Computed values

Q: What does unimolecular rate theory on PBE0-D3(BJ) give for gaseous Nb((CH3)3CN)(N(CH3)2)3 (10 Pa in N2 carrier gas at 100 Pa) (remark: the same calculation in ωB97M-V missed its lab check on main-group rates)?
A: The log10 of an upper bound on the total one-step unimolecular decomposition rate in s⁻¹ (300 °C) is -1.6 and the log10 of an upper bound on the total one-step unimolecular decomposition rate in s⁻¹ (400 °C) is 1.5.

Task: estimate the unimolecular rate theory on r²SCAN-D4//PBE0-D3(BJ) result for gaseous CHCCHCCO (10 Pa in N2 carrier gas at 100 Pa) (remark: the same calculation in ωB97M-V missed its lab check on main-group rates; faster routes may be missing).
Answer: log10 of an upper bound on the total one-step unimolecular decomposition rate in s⁻¹ (100 °C) -26.8, log10 of an upper bound on the total one-step unimolecular decomposition rate in s⁻¹ (200 °C) -17.6, log10 of an upper bound on the total one-step unimolecular decomposition rate in s⁻¹ (300 °C) -11.6, log10 of an upper bound on the total one-step unimolecular decomposition rate in s⁻¹ (400 °C) -7.4 and temperature at which an upper bound on the total one-step unimolecular decomposition rate reaches 0.01 s⁻¹ 600 °C

Task: estimate the unimolecular rate theory on r²SCAN-D4//PBE0-D3(BJ) result for gaseous Pt(CH3)3Cp (10 Pa in 100 Pa of N2) (remark: the same calculation in ωB97M-V missed its lab check on main-group rates; faster routes may be missing).
Answer: log10 of an upper bound on the total one-step unimolecular decomposition rate in s⁻¹ (300 °C) 0.5

Q: What does unimolecular rate theory on r²SCAN-D4//PBE0-D3(BJ) give for gaseous BH2N(C(CH3)(NCH(CH3)2))(CH(CH3)2) (10 Pa in 100 Pa of N2) (remark: the same calculation in ωB97M-V missed its lab check on main-group rates; faster routes may be missing)?
A: The log10 of an upper bound on the total one-step unimolecular decomposition rate in s⁻¹ (400 °C) is 0.0.